Calculated properties

[r²SCAN+rVV10] Pnma TiSi(001) on Pnnm FeP2(010) (remark: this method failed a lab check: work of separation): work of separation = 2.17 J/m²
[r²SCAN+rVV10 with HSE06 band edges] Sn(100) on CaSnO3(001) (orthorhombic perovskite structure): electron barrier = 0.743 eV
[r2SCAN] ordered Sr0.5Ca0.5Al2 (F-43m): formation energy = -0.31 eV/atom
[r²SCAN+rVV10] Fm-3m Mg2Sn(110)/Fd-3m Si(100) interface, coincidence cell 4: work of separation = 1.58 J/m², shortest distance across = 2.63 Å, interface dipole = -0.744 eV
[r²SCAN+rVV10] Fm-3m PaN(100)/Fm-3m ZrC(100) interface, coincidence cell 2: work of separation = 1.99 J/m², shortest distance across = 2.54 Å, contact potential = -0.804 eV
[r²SCAN+rVV10] P42/nmc ZrO2(001)/Fm-3m MgS(100) interface: work of separation = 1.75 J/m², shortest distance across = 1.98 Å, interface dipole = 0.782 eV
[r²SCAN+rVV10] Au(111)/ML phosphorene contact: unrelaxed work of separation = 0.895 J/m², spacing = 2.64 Å, work function of the contact = 5.27 eV, change of vacuum level on adding the sheet = -0.531 eV
[r²SCAN+rVV10] Pm-3m ScPt(110)/I-42d CuAlS2(101) interface (remark: this method failed a lab check: work of separation): work of separation = 1.44 J/m²